Calculations on Pt3Ni [#187] with r²SCAN yield a Ni atomic magnetic moment μ(Ni) of 1.18 Bohr magnetons.

Calculations on Al3ScY5 [#189] with r²SCAN yield a Sc atomic magnetic moment μ(Sc) of 0.44 Bohr magnetons.